Computed values

* polar orthorhombic (Pca21) Hf0.75Zr0.25O2 with Sr on 3.12% of the cation sites and compensating vacancies on 1.56% of the O sites, stress-free, one quasi-random Hf23Zr8SrO63 cell: DFT (LDA) (remark: not checked against measurements) one third of the trace of the optical dielectric tensor 5.19